DFT results

| Compound | Case | Method | Remark | Zn 1s binding energy shift in the initial-state approximation, relative to the Zn mean in the pristine film [eV] | Initial-state Zn 1s core-level binding energy shift relative to the same atom in the defect-free structure [eV] |
|---|---|---|---|---|---|
| a-In–Ga–Zn–O with cation ratio In:Ga:Zn = 1:3:6 | Zn atom (bonded to 4 O; 3.73 Å from the defect) at an O vacancy holding one H (charge -1; as H on metal; the missing O was bonded to 1 Ga and 3 Zn; nearest metals Zn at 1.5 Å, Ga at 1.7 Å, Zn at 2.0 Å, Zn at 2.3 Å and Ga at 3.4 Å) | r2SCAN | not checked against measurements; a learned potential made the glass; metals trap two of the electrons, and in HSE06 such forms are almost never as stable as charge +1; without the cell's charged background, about 0.2 eV higher per unit of positive charge; with the core hole its sign may differ | -0.08 | -0.01 |
| a-Ga-Zn-O (cation ratio Ga:Zn = 1:5) | Zn atom (bonded to 4 O; 3.99 Å from the defect) at an O vacancy holding one H (charge -1; as H on metal; the missing O was bonded to 4 Zn; nearest metals Zn at 1.6 Å, Zn at 1.8 Å, Zn at 2.1 Å, Zn at 2.3 Å and Zn at 3.1 Å) | r2SCAN | not checked against measurements; a learned potential made the glass; it may ionize in a larger cell; metals trap two of the electrons, and in HSE06 such forms are almost never as stable as charge +1; without the cell's charged background, about 0.2 eV higher per unit of positive charge; with the core hole its sign may differ | -0.04 | 0.14 |
| a-In-Zn-O (cation ratio In:Zn = 1:1) | Zn atom (bonded to 3 O; 3.77 Å from the defect) at an O vacancy holding one H (charge -1; as H on metal; the missing O was bonded to 1 In and 2 Zn; nearest metals Zn at 1.7 Å, In at 1.9 Å, Zn at 2.0 Å, Zn at 3.1 Å and Zn at 3.4 Å) | r2SCAN | not checked against measurements; a learned potential made the glass; it may ionize in a larger cell; metals trap two of the electrons, and in HSE06 such forms are almost never as stable as charge +1; without the cell's charged background, about 0.2 eV higher per unit of positive charge; with the core hole its sign may differ | 0.60 | 0.01 |
| a-Ga-Zn-O (cation ratio Ga:Zn = 1:2) | Zn atom (bonded to 4 O; 3.13 Å from the defect) at interstitial H (charge -1; as H on metal; nearest metals Zn at 1.7 Å, Ga at 1.7 Å, Zn at 2.7 Å, Zn at 3.0 Å and Zn at 3.1 Å) | r2SCAN | not checked against measurements; a learned potential made the glass; usually not the lowest form at this charge; without the cell's charged background, about 0.2 eV higher per unit of positive charge; with the core hole its sign may differ | -0.35 | 0.18 |
| amorphous In-Zn oxide (In:Zn = 1:3) | Zn atom (bonded to 3 O and 1 H; to 3 O without the defect; 1.66 Å from the defect) at interstitial H (charge -1; as H on metal; nearest metals Zn at 1.6 Å, Zn at 1.7 Å, Zn at 2.0 Å, Zn at 2.6 Å and Zn at 3.4 Å) | r2SCAN | not checked against measurements; a learned potential made the glass; usually not the lowest form at this charge; without the cell's charged background, about 0.2 eV higher per unit of positive charge; with the core hole its sign may differ | -0.14 | -0.41 |
| a-In-Zn-O (cation ratio In:Zn = 1:5) | Zn atom (bonded to 4 O; 2.40 Å from the defect) at interstitial H (charge -1; as a hydroxyl; nearest metals Zn at 2.4 Å, Zn at 2.4 Å, In at 2.6 Å, Zn at 2.7 Å and In at 2.9 Å) | r2SCAN | not checked against measurements; a learned potential made the glass; it may ionize in a larger cell; metals trap two of the electrons, and in HSE06 such forms are almost never as stable as charge +1; without the cell's charged background, about 0.2 eV higher per unit of positive charge; with the core hole its sign may differ | 0.12 | 0.25 |
| a-In-Zn-O (cation ratio In:Zn = 1:2) | Zn atom (bonded to 4 O; 3.50 Å from the defect) at an O vacancy (charge +2; the missing O was bonded to 2 In and 2 Zn; nearest metals Zn at 2.2 Å, Zn at 2.7 Å, In at 2.8 Å, In at 3.0 Å and Zn at 3.1 Å) | r2SCAN | not checked against measurements; a learned potential made the glass; without the cell's charged background, about 0.2 eV higher per unit of positive charge; with the core hole its sign may differ | 0.16 | 0.17 |
| amorphous In-Ga-Zn oxide (In:Ga:Zn = 1:1:4) | Zn atom (bonded to 4 O; 3.72 Å from the defect) at an O vacancy holding one H (charge -1; as H on metal; the missing O was bonded to 2 Ga and 2 Zn; nearest metals Zn at 1.3 Å, Ga at 1.9 Å, Ga at 2.4 Å, Zn at 2.5 Å and Zn at 2.9 Å) | r2SCAN | not checked against measurements; a learned potential made the glass; metals trap two of the electrons, and in HSE06 such forms are almost never as stable as charge +1; without the cell's charged background, about 0.2 eV higher per unit of positive charge; with the core hole its sign may differ | 0.28 | 0.22 |
| a-In-Zn-O (cation ratio In:Zn = 2:1) | Zn atom (bonded to 5 O; to 4 O without the defect; 2.62 Å from the defect) at interstitial H (charge -1; as a hydroxyl; nearest metals Zn at 2.5 Å, Zn at 2.6 Å, In at 2.7 Å, In at 2.8 Å and In at 2.9 Å) | r2SCAN | not checked against measurements; a learned potential made the glass; metals trap two of the electrons, and in HSE06 such forms are almost never as stable as charge +1; includes a lasting rearrangement of the glass; without the cell's charged background, about 0.2 eV higher per unit of positive charge; with the core hole its sign may differ | -0.29 | -0.44 |
| a-In–Ga–Zn–O with cation ratio In:Ga:Zn = 2:1:2 | Zn atom (bonded to 4 O; 3.35 Å from the defect) at interstitial H (charge +1; as a hydroxyl; nearest metals In at 2.5 Å, In at 2.5 Å, In at 2.7 Å, Zn at 3.0 Å and In at 3.3 Å) | r2SCAN | not checked against measurements; a learned potential made the glass; without the cell's charged background, about 0.2 eV higher per unit of positive charge; with the core hole its sign may differ | -0.19 | 0.03 |
| a-In–Ga–Zn–O with cation ratio In:Ga:Zn = 2:1:3 | Zn atom (bonded to 5 O; to 4 O without the defect; 2.56 Å from the defect) at interstitial H (charge -1; as a hydroxyl; nearest metals Ga at 2.3 Å, Zn at 2.6 Å, Ga at 2.6 Å, In at 2.8 Å and In at 2.8 Å) | r2SCAN | not checked against measurements; a learned potential made the glass; metals trap two of the electrons, and in HSE06 such forms are almost never as stable as charge +1; includes a lasting rearrangement of the glass; without the cell's charged background, about 0.2 eV higher per unit of positive charge; with the core hole its sign may differ | -0.10 | 0.10 |